Calculated properties

Task: estimate the DFT-r2SCAN result for LiAlSiS4 (I-4, tetragonal).
Answer: reflectivity at 58.4 nm (TDDFT) 9.8 %, reflectivity at 30.4 nm (TDDFT) 0.21 %, attenuation length at a wavelength of 58.4 nm from time-dependent DFT 20.9 nm and attenuation length at a wavelength of 30.4 nm from time-dependent DFT 383.6 nm

Task: estimate the DFT (LDA) result for wurtzite aluminum monophosphide (P63mc, hexagonal).
Answer: reflectivity at 58.4 nm (TDDFT) 4.6 %, reflectivity at 30.4 nm (TDDFT) 0.16 %, attenuation length at a wavelength of 58.4 nm from time-dependent DFT 63.9 nm and attenuation length at a wavelength of 30.4 nm from time-dependent DFT 288.8 nm

Task: estimate the DFT-r2SCAN result for Th2S3 (dithorium trisulfide) (Pnma, orthorhombic).
Answer: reflectivity at 58.4 nm (TDDFT) 8.7 %, reflectivity at 30.4 nm (TDDFT) 1.2 %, attenuation length at a wavelength of 58.4 nm from time-dependent DFT 10.2 nm and attenuation length at a wavelength of 30.4 nm from time-dependent DFT 31.6 nm

Q: What does DFT-r2SCAN give for Re2OsC (P-6m2, hexagonal)?
A: The reflectivity at 58.4 nm (TDDFT) is 42.1 %, the reflectivity at 30.4 nm (TDDFT) is 0.99 %, the attenuation length at a wavelength of 58.4 nm from time-dependent DFT is 4.0 nm and the attenuation length at a wavelength of 30.4 nm from time-dependent DFT is 26.5 nm.

Task: estimate the DFT-r2SCAN result for LiRu7N2 (R3m, rhombohedral).
Answer: reflectivity at 58.4 nm (TDDFT) 27.5 %, reflectivity at 30.4 nm (TDDFT) 1.11 %, attenuation length at a wavelength of 58.4 nm from time-dependent DFT 4.2 nm and attenuation length at a wavelength of 30.4 nm from time-dependent DFT 18.4 nm

Task: estimate the DFT (LDA) result for Be2Si8C9 (P-4m2, tetragonal).
Answer: reflectivity at 58.4 nm (TDDFT) 35.4 %, reflectivity at 30.4 nm (TDDFT) 0.73 %, attenuation length at a wavelength of 58.4 nm from time-dependent DFT 11.6 nm and attenuation length at a wavelength of 30.4 nm from time-dependent DFT 52.7 nm

Task: estimate the DFT-r2SCAN result for AlBS3 (P63).
Answer: reflectivity at 58.4 nm (TDDFT) 6 %, reflectivity at 30.4 nm (TDDFT) 0.17 %, attenuation length at a wavelength of 58.4 nm from time-dependent DFT 21.3 nm and attenuation length at a wavelength of 30.4 nm from time-dependent DFT 300.0 nm

Task: estimate the DFT-r2SCAN result for Re6IrPt (P-6m2).
Answer: reflectivity at 58.4 nm (TDDFT) 42.5 %, reflectivity at 30.4 nm (TDDFT) 0.63 %, attenuation length at a wavelength of 58.4 nm from time-dependent DFT 3.8 nm and attenuation length at a wavelength of 30.4 nm from time-dependent DFT 25.7 nm

Task: estimate the DFT-r2SCAN result for ReRuP (Pnma).
Answer: reflectivity at 58.4 nm (TDDFT) 42.3 %, reflectivity at 30.4 nm (TDDFT) 0.69 %, attenuation length at a wavelength of 58.4 nm from time-dependent DFT 5.2 nm and attenuation length at a wavelength of 30.4 nm from time-dependent DFT 27.4 nm